Simulation summary

According to r²SCAN, BaCeN2 (R-3m) has a formation enthalpy of -1.24 eV per atom.
At the PBEsol level, Si: the Si(001) surface with 1 N, 3 P and 2 H added, and 3 Si removed, structure 3b3d63 shows an energy relative to the initial configuration of -0.15 eV.
According to GGA-PBE, a (1 1 1)-oriented LiPt7 surface (Fm-3m) has an E_surf of 1.49 J/m².
According to r²SCAN, a (1 1 4)-oriented Pd2CuAg5 surface (I4mm) has a r2SCAN E_ads(H2, molecular) of -0.30 eV.